Computed values

Compound, Symmetry, System, Theory, Result
TiNbSiC, P-3m1, -, PET-OMat-S (machine-learned potential), formation energy -0.68 eV per atom
ordered ZnS₀.₈Te₀.₂, P3m1, "-3% uniaxial strain along [1-100], other dimensions held", PET-OMAD-S (machine-learned potential), lowest optical phonon at the zone centre (negative if imaginary) 20.19 cm⁻¹
Al4BAs5, R3m, -, DFT (PBEsol), electron effective mass 0.10 electron masses
Fe₄CoNiB₄ (iron cobalt nickel boride), C2/m, -, hybrid DFT (HSE06), volume 9.2 Å³ per atom